compound  symmetry  system  method  remark  result
bixbyite In₂O₃  Ia-3, No. 206  P interstitial, charge +5, no free-carrier scattering, 1e20 defects/cm³  PBEsol (partly with r²SCAN force constants) + T-matrix and Boltzmann transport  the same calculation in r2SCAN missed its lab check on dopants that give free carriers; the defect's scattering is probably a little low; rough, as an atom is too loosely held to be harmonic  ⟨τ_ph-def⁻¹⟩ at 0.5 THz (IFC perturbation only) 16 ns⁻¹; ⟨τ_ph-def⁻¹⟩ at 1 THz (IFC perturbation only) 230 ns⁻¹; ⟨τ_ph-def⁻¹⟩ at 1.5 THz (IFC perturbation only) 200 ns⁻¹; ⟨τ_ph-def⁻¹⟩ at 2 THz (IFC perturbation only) 240 ns⁻¹; ⟨τ_ph-def⁻¹⟩ at 3 THz (IFC perturbation only) 220 ns⁻¹; ⟨τ_ph-def⁻¹⟩ at 4 THz (IFC perturbation only) 210 ns⁻¹
beta-Ga₂O₃  -  N interstitial, neutral, 1 unpaired electron, 1e20 defects/cm³  HSE06 (partly with r²SCAN force constants) + T-matrix and Boltzmann transport  the same calculation in r2SCAN missed its lab check; leaves out scattering by the defect's spin or reorientation; the longest shear waves are probably too slow  ⟨τ_ph-def⁻¹⟩ at 1 THz (IFC perturbation only) 0.23 ns⁻¹
3C-SiC  F-43m, No. 216  Cu replacing C, charge +2, 1 unpaired electron, no free-carrier scattering, 1e20 defects/cm³  r²SCAN + T-matrix and Boltzmann transport  this method missed its lab check on dopants that give free carriers; the defect's scattering is probably a little low; leaves out scattering by the defect's spin or reorientation; rough, as its electronic state depends on the k-points  ⟨τ_ph-def⁻¹⟩ at 2 THz (IFC perturbation only) 2.6 ns⁻¹; ⟨τ_ph-def⁻¹⟩ at 3 THz (IFC perturbation only) 36 ns⁻¹; ⟨τ_ph-def⁻¹⟩ at 4 THz (IFC perturbation only) 540 ns⁻¹; ⟨τ_ph-def⁻¹⟩ at 6 THz (IFC perturbation only) 260 ns⁻¹; ⟨τ_ph-def⁻¹⟩ at 8 THz (IFC perturbation only) 170 ns⁻¹; ⟨τ_ph-def⁻¹⟩ at 12 THz (IFC perturbation only) 130 ns⁻¹
diamond (C)  -  Ir on a lattice site, charge -1, no free-carrier scattering, 1e20 defects/cm³  PBEsol (partly with r²SCAN force constants) + T-matrix and Boltzmann transport  the same calculation in r2SCAN missed its lab check on dopants that give free carriers; from a small supercell, whose images affect the defect strongly; the force constants are rough  ⟨τ_ph-def⁻¹⟩ at 4 THz (IFC perturbation only) 1.9 ns⁻¹; ⟨τ_ph-def⁻¹⟩ at 6 THz (IFC perturbation only) 12 ns⁻¹; ⟨τ_ph-def⁻¹⟩ at 8 THz (IFC perturbation only) 61 ns⁻¹; ⟨τ_ph-def⁻¹⟩ at 12 THz (IFC perturbation only) 270 ns⁻¹; ⟨τ_ph-def⁻¹⟩ at 16 THz (IFC perturbation only) 180 ns⁻¹; ⟨τ_ph-def⁻¹⟩ at 24 THz (IFC perturbation only) 100 ns⁻¹
ZnInGaO₄  R3m, No. 160  Be replacing In, ordered model, charge -1, Be relaxed off the site, no free-carrier scattering, 1e20 defects/cm³  HSE06 (partly with r²SCAN force constants) + T-matrix and Boltzmann transport  the same calculation in r2SCAN missed its lab check on dopants that give free carriers; the defect's scattering is probably a little low; the real, disordered material conducts heat much less well  ⟨τ_ph-def⁻¹⟩ at 1.5 THz (IFC perturbation only) 1.8 ns⁻¹
rutile GeO2  P42/mnm  W on Ge's site, charge +1, 1 unpaired electron, no free-carrier scattering, 1e20 defects/cm³  r²SCAN + T-matrix and Boltzmann transport  this method missed its lab check on dopants that give free carriers; the defect's scattering is probably a little low; leaves out scattering by the defect's spin or reorientation  ⟨τ_ph-def⁻¹⟩ at 1.5 THz (IFC perturbation only) 0.14 ns⁻¹; ⟨τ_ph-def⁻¹⟩ at 2 THz (IFC perturbation only) 0.36 ns⁻¹; ⟨τ_ph-def⁻¹⟩ at 3 THz (IFC perturbation only) 1.7 ns⁻¹; ⟨τ_ph-def⁻¹⟩ at 4 THz (IFC perturbation only) 12 ns⁻¹; ⟨τ_ph-def⁻¹⟩ at 6 THz (IFC perturbation only) 28 ns⁻¹; ⟨τ_ph-def⁻¹⟩ at 8 THz (IFC perturbation only) 22 ns⁻¹
diamond cubic Si  Fd-3m, No. 227  K on a lattice site, neutral, 1 unpaired electron, K relaxed off the site, 1e20 defects/cm³  HSE06 (partly with r²SCAN force constants) + T-matrix and Boltzmann transport  the same calculation in r2SCAN missed its lab check; leaves out scattering by the defect's spin or reorientation; from a small supercell, whose images affect the defect strongly; rough, as an atom is too loosely held to be harmonic  ⟨τ_ph-def⁻¹⟩ at 1 THz (IFC perturbation only) 0.74 ns⁻¹; ⟨τ_ph-def⁻¹⟩ at 1.5 THz (IFC perturbation only) 63 ns⁻¹; ⟨τ_ph-def⁻¹⟩ at 2 THz (IFC perturbation only) 36 ns⁻¹; ⟨τ_ph-def⁻¹⟩ at 3 THz (IFC perturbation only) 130 ns⁻¹; ⟨τ_ph-def⁻¹⟩ at 4 THz (IFC perturbation only) 190 ns⁻¹; ⟨τ_ph-def⁻¹⟩ at 6 THz (IFC perturbation only) 190 ns⁻¹
zinc-blende BP  F-43m  interstitial Cl, charge +1, no free-carrier scattering, 1e20 defects/cm³  HSE06 (partly with r²SCAN force constants) + T-matrix and Boltzmann transport  the same calculation in r2SCAN missed its lab check on dopants that give free carriers; from a small supercell, whose images affect the defect strongly  ⟨τ_ph-def⁻¹⟩ at 1.5 THz (IFC perturbation only) 0.027 ns⁻¹; ⟨τ_ph-def⁻¹⟩ at 2 THz (IFC perturbation only) 0.088 ns⁻¹; ⟨τ_ph-def⁻¹⟩ at 3 THz (IFC perturbation only) 0.52 ns⁻¹; ⟨τ_ph-def⁻¹⟩ at 4 THz (IFC perturbation only) 2.3 ns⁻¹; ⟨τ_ph-def⁻¹⟩ at 6 THz (IFC perturbation only) 75 ns⁻¹; ⟨τ_ph-def⁻¹⟩ at 8 THz (IFC perturbation only) 91 ns⁻¹
MgO  Fm-3m, No. 225  Sb replacing Mg, charge -1, no free-carrier scattering, 1e20 defects/cm³  r²SCAN + T-matrix and Boltzmann transport  this method missed its lab check on dopants that give free carriers; the defect's scattering is probably a little low  ⟨τ_ph-def⁻¹⟩ at 2 THz (IFC perturbation only) 120 ns⁻¹; ⟨τ_ph-def⁻¹⟩ at 3 THz (IFC perturbation only) 710 ns⁻¹; ⟨τ_ph-def⁻¹⟩ at 4 THz (IFC perturbation only) 490 ns⁻¹; ⟨τ_ph-def⁻¹⟩ at 6 THz (IFC perturbation only) 340 ns⁻¹; ⟨τ_ph-def⁻¹⟩ at 8 THz (IFC perturbation only) 250 ns⁻¹; ⟨τ_ph-def⁻¹⟩ at 12 THz (IFC perturbation only) 280 ns⁻¹
rutile SnO₂  -  Li interstitial, charge +1, no free-carrier scattering, 1e20 defects/cm³  HSE06 (partly with r²SCAN force constants) + T-matrix and Boltzmann transport  the same calculation in r2SCAN missed its lab check on dopants that give free carriers; the defect's scattering is probably a little low  ⟨τ_ph-def⁻¹⟩ at 1.5 THz (IFC perturbation only) 0.70 ns⁻¹; ⟨τ_ph-def⁻¹⟩ at 2 THz (IFC perturbation only) 2.8 ns⁻¹; ⟨τ_ph-def⁻¹⟩ at 3 THz (IFC perturbation only) 38 ns⁻¹; ⟨τ_ph-def⁻¹⟩ at 4 THz (IFC perturbation only) 27 ns⁻¹; ⟨τ_ph-def⁻¹⟩ at 6 THz (IFC perturbation only) 42 ns⁻¹; ⟨τ_ph-def⁻¹⟩ at 8 THz (IFC perturbation only) 57 ns⁻¹
zinc-blende InP  F-43m, No. 216  Ni replacing In, charge -1, 2 unpaired electrons, no free-carrier scattering, 1e20 defects/cm³  r²SCAN + T-matrix and Boltzmann transport  this method missed its lab check on dopants that give free carriers; the defect's scattering is probably a little low; leaves out scattering by the defect's spin or reorientation  ⟨τ_ph-def⁻¹⟩ at 0.5 THz (IFC perturbation only) 0.49 ns⁻¹; ⟨τ_ph-def⁻¹⟩ at 1 THz (IFC perturbation only) 32 ns⁻¹; ⟨τ_ph-def⁻¹⟩ at 1.5 THz (IFC perturbation only) 83 ns⁻¹; ⟨τ_ph-def⁻¹⟩ at 2 THz (IFC perturbation only) 45 ns⁻¹; ⟨τ_ph-def⁻¹⟩ at 3 THz (IFC perturbation only) 23 ns⁻¹
baddeleyite (ZrO₂)  -  As replacing O, threefold O site, charge +5, As relaxed off the site, like an interstitial beside a vacancy, no free-carrier scattering, 1e20 defects/cm³  r²SCAN + T-matrix and Boltzmann transport  this method missed its lab check on dopants that give free carriers; the defect's scattering is probably a little low; the host's anharmonic force constants fit less well than usual  ⟨τ_ph-def⁻¹⟩ at 1.5 THz (IFC perturbation only) 18 ns⁻¹; ⟨τ_ph-def⁻¹⟩ at 2 THz (IFC perturbation only) 110 ns⁻¹; ⟨τ_ph-def⁻¹⟩ at 3 THz (IFC perturbation only) 210 ns⁻¹; ⟨τ_ph-def⁻¹⟩ at 4 THz (IFC perturbation only) 240 ns⁻¹; ⟨τ_ph-def⁻¹⟩ at 6 THz (IFC perturbation only) 290 ns⁻¹; ⟨τ_ph-def⁻¹⟩ at 8 THz (IFC perturbation only) 300 ns⁻¹
ZnTe  F-43m  Ge on Te's site, charge -2, no free-carrier scattering, 1e20 defects/cm³  HSE06 (partly with r²SCAN force constants) + T-matrix and Boltzmann transport  the same calculation in r2SCAN missed its lab check on dopants that give free carriers; the defect's scattering is probably a little low; the change in the bonds probably reaches beyond the atoms calculated  ⟨τ_ph-def⁻¹⟩ at 0.5 THz (IFC perturbation only) 0.033 ns⁻¹; ⟨τ_ph-def⁻¹⟩ at 1 THz (IFC perturbation only) 1.7 ns⁻¹; ⟨τ_ph-def⁻¹⟩ at 1.5 THz (IFC perturbation only) 53 ns⁻¹; ⟨τ_ph-def⁻¹⟩ at 2 THz (IFC perturbation only) 42 ns⁻¹
BN  F-43m, No. 216  Mo interstitial, neutral, 1e20 defects/cm³  HSE06 (partly with r²SCAN force constants) + T-matrix and Boltzmann transport  the same calculation in r2SCAN missed its lab check; from a small supercell, whose images affect the defect strongly  ⟨τ_ph-def⁻¹⟩ at 3 THz (IFC perturbation only) 6.2 ns⁻¹; ⟨τ_ph-def⁻¹⟩ at 4 THz (IFC perturbation only) 32 ns⁻¹; ⟨τ_ph-def⁻¹⟩ at 6 THz (IFC perturbation only) 430 ns⁻¹; ⟨τ_ph-def⁻¹⟩ at 8 THz (IFC perturbation only) 320 ns⁻¹; ⟨τ_ph-def⁻¹⟩ at 12 THz (IFC perturbation only) 280 ns⁻¹; ⟨τ_ph-def⁻¹⟩ at 16 THz (IFC perturbation only) 280 ns⁻¹